| compound | symmetry | case | functional | remark | formation energy [eV] |
|---|---|---|---|---|---|
| Mo$_{2}$Se$_{3}$Te | P3m1, #156 | neutral Mo-on-Se antisite defect (site 1 of 3), vs. pure elements, 24 atoms/cell | MACE-MPA-0 (machine-learned potential) | doubtful: it includes the strain energy of another functional's geometry | 4.0 |
| Al$_{4}$LiNa$_{3}$O$_{8}$ | C2, #5 | neutral vacancy on the O sublattice (site 3 of 4), vs. pure elements, 32 atoms/cell | PBE+D4 | doubtful: it includes the strain energy of another functional's geometry | 6.1 |
| α-MgCl2 | R-3m | neutral Mg interstitial, under +2% of biaxial strain in the (0001) plane, 36-atom cell, Cl-rich | SevenNet-l3i5 (machine-learned potential) | doubtful: it includes the strain energy of another functional's geometry | 7.8 |
| cubic perovskite CrO$_{3}$Sr | - | neutral vacancy on the Cr sublattice, vs. pure elements, 40 atoms/cell | PBE | - | 5.0 |
| MoSe$_{3}$TeW | P3m1, #156 | neutral W-on-Te antisite defect (next to 3 Mo), vs. pure elements, 36 atoms/cell | rev-vdW-DF2 | - | 4.5 |
| tetragonal LaOF | P4/nmm | neutral O vacancy, 24-atom cell, from the pure elements | SevenNet-0+D3(BJ) (machine-learned potential) | - | 7.5 |
| N$_{5}$ScV$_{4}$ | P4/mmm, #123 | neutral vacancy on the N sublattice (4-fold site), vs. pure elements, 30 atoms/cell | PBE | doubtful: it includes the strain energy of another functional's geometry | 2.8 |
| SiGe | P1 | neutral Ge-on-Si antisite (site 6 of 6), 48-atom cell, Ge-rich | LDA | doubtful: it includes the strain energy of another functional's geometry | 0.0 |
| rock-salt HfN | Fm$\bar{3}$m, #225 | neutral interstitial H atom, 32-atom supercell, N-rich conditions | TPSS | doubtful: it includes the strain energy of another functional's geometry | 1.5 |
| Al$_{2}$GaSb$_{3}$ | P3m1, #156 | neutral Ga-on-Al antisite defect (site 2 of 2), vs. pure elements, 24 atoms/cell | LAK | doubtful: it includes the strain energy of another functional's geometry | -0.1 |
| 2H-CSi | P6$_{3}$mc, #186 | neutral C-on-Si antisite defect, 48-atom supercell, C-rich conditions | PBE | - | 2.9 |
| MgO$_{2}$Zn | P4/mmm, #123 | neutral interstitial F atom, vs. pure elements, 32 atoms/cell | r2SCAN | doubtful: it includes the strain energy of another functional's geometry | 1.8 |
| GePd$_{6}$Si$_{2}$ | P31m, #157 | neutral vacancy on the Pd sublattice (11-fold site), vs. pure elements, 27 atoms/cell | r2SCAN | - | 1.4 |
| Fe2CoMn2 | I4mm | neutral Mn vacancy (next to 8 Fe), 25-atom cell, from the pure elements | PBEsol | - | 2.3 |
| spinel CdCr$_{2}$Se$_{4}$ | - | neutral vacancy on the Cr sublattice, vs. pure elements, 28 atoms/cell | LDA | doubtful: it includes the strain energy of another functional's geometry | 2.8 |
| SSe$_{3}$Ta$_{2}$ | P3m1, #156 | neutral vacancy on the S sublattice, vs. pure elements, 24 atoms/cell | PBE+D3(BJ) | - | 3.6 |